DFT results

formula, symmetry, functional, remark, energy of mixing from InGaN2 and InAlN2 in the Cm structure [meV/atom]
monoclinic In3AlGa2N6, Cm, r²SCAN, doubtful: it includes the strain energy of another functional's geometry, 6.029